Formula  Space group  System  Theory  Result
TiIr3 (10-11) surface  P6_3/mmc  9.6 Å thin film  SG4  work function 4.65 eV
BiTe2Br4  P-1  two-dimensional crystal, 2 monolayers  HISS+SOC  calculated smallest direct gap 1.688 eV
layered hexagonal MgMoN2  -  molybdenum-site calcium (Ca_Mo), 1 in every 8 substituted  r2SCAN  lattice constant a 2.960 Å; lattice constant c 10.48 Å; mean distance from the doped site to its 6 nearest neighbours 2.250 Å; change in volume per atom 3.133 %
Zr4NS  -  (110) slab, thickness ≈ 8 Å, indexed as {100} in the underlying tetragonal cell, O substituted for the outermost S  HSE06  work function 3.14 eV
Mg4CuIn (010) surface  C2/c  12.4 Å thin film  HSE06  calculated band gap 0.00 eV
Cd5ZnS2Se4  Cm  -  HSE06  calculated widest gap near the Fermi level 1.772 eV; calculated gap between filled and empty levels 1.772 eV
D019 Ni3In  -  indium-site zirconium (Zr_In), 1 in every 6 substituted  PBEsol  substitution energy -1.42 eV
Pt2Ga2Al  P-3m1  -  PBEsol  calculated band gap 0.00 eV
MgSc2Au  P4/mmm  -  PBEsol  formation energy -0.46 eV per atom
Cd3Zn4Te7  P1  neutral tellurium vacancy (V_Te) (site 2 of 7), 42-atom simulation cell, with respect to the elemental phases  r2SCAN  formation energy 2.82 eV
MgScRhPt  F-43m  (110) surface, 4.5 Å film  MS-B86bl  work function 3.91 eV
Ti2TaAlC2  P-3m1  carbon-site nitrogen (N_C) (next to 3 Ta and 3 Ti), 1 in every 16 substituted  PBEsol  density of states within about 0.4 eV of the Fermi level 0.336 states/eV per atom